Calculated properties

According to DFT-HSE06, hexagonal Ca<sub>3</sub>Ag<sub>3</sub>Sb<sub>2</sub>P [#189] has a calculated band gap E<sub>g</sub> of 0.0 eV.
At the DFT-HSE06 level, triclinic V<sub>6</sub>O<sub>5</sub>F<sub>19</sub> [#1] shows a calculated band gap E<sub>g</sub> of 3.6 eV.
At the DFT-HSE06 level, monoclinic La<sub>2</sub>TaS<sub>6</sub> [#14] shows a calculated band gap E<sub>g</sub> of 0.0 eV.
At the DFT-HSE06 level, orthorhombic NaNi<sub>2</sub>CoF<sub>8</sub> [#65] shows a calculated band gap E<sub>g</sub> of 2.7 eV.
At the DFT-HSE06 level, orthorhombic PbLa<sub>3</sub>VO<sub>8</sub> [#63] shows a calculated band gap E<sub>g</sub> of 3.9 eV.
According to DFT-HSE06, trigonal Pb<sub>2</sub>SCl<sub>2</sub> [#164] has a calculated band gap E<sub>g</sub> of 2.3 eV.
According to DFT-HSE06, monoclinic Be<sub>2</sub>(AsO<sub>4</sub>)(OH)·2H<sub>2</sub>O [#14] has a calculated band gap E<sub>g</sub> of 6.8 eV.
At the DFT-HSE06 level, orthorhombic LaCu<sub>2</sub>AlS<sub>4</sub> [#23] shows a calculated band gap E<sub>g</sub> of 1.3 eV.
At the DFT-r2SCAN level, hexagonal HfMoNi<sub>6</sub> [#187] shows a calculated band gap E<sub>g</sub> of 0.0 eV.
At the DFT-r2SCAN level, SrCaCdO2Cl2 [Cm] shows a calculated band gap E<sub>g</sub> of 3.8 eV.
At the DFT-HSE06 level, monoclinic LaTaN<sub>3</sub> [#14] shows a calculated band gap E<sub>g</sub> of 1.4 eV.
According to DFT-r2SCAN, ScFeRuP2 [I-4m2] has a calculated band gap E<sub>g</sub> of 0.0 eV.
At the DFT-HSE06 level, SrHfV2O8 [C2/m] shows a calculated band gap E<sub>g</sub> of 4.6 eV.
At the DFT-HSE06 level, monoclinic La<sub>2</sub>InN<sub>3</sub> [#15] shows a calculated band gap E<sub>g</sub> of 2.6 eV.
According to DFT-HSE06, trigonal RaSr<sub>2</sub>Po<sub>3</sub> [#164] has a calculated band gap E<sub>g</sub> of 2.2 eV.
According to DFT-r2SCAN, monoclinic Yb(IO<sub>3</sub>)<sub>3</sub> [#14] has a calculated band gap E<sub>g</sub> of 0.9 eV.
At the r²SCAN+rVV10 level, C16H13Cl3N2O3S [P-1] shows a calculated band gap E<sub>g</sub> of 2.1 eV.
According to r²SCAN+U, triclinic CoP<sub>3</sub>O<sub>9</sub> [#2] has a calculated band gap E<sub>g</sub> of 1.4 eV.
At the DFT-r2SCAN level, orthorhombic MnCo<sub>5</sub>Zn<sub>6</sub> [#71] shows a calculated band gap E<sub>g</sub> of 0.0 eV.
According to DFT-HSE06, monoclinic BaCoNpO<sub>5</sub> [#15] has a calculated band gap E<sub>g</sub> of 2.5 eV.
According to DFT-r2SCAN, tetragonal NiAl<sub>2</sub>S<sub>4</sub> [#91] has a calculated band gap E<sub>g</sub> of 1.6 eV.
According to DFT-r2SCAN, tetragonal CrNi<sub>3</sub> [#139] has a calculated band gap E<sub>g</sub> of 0.0 eV.
According to DFT-HSE06, tetragonal RuRh<sub>2</sub>Pt [#139] has a calculated band gap E<sub>g</sub> of 0.0 eV.
At the DFT-r2SCAN level, tetragonal TiWNi<sub>14</sub> [#123] shows a calculated band gap E<sub>g</sub> of 0.0 eV.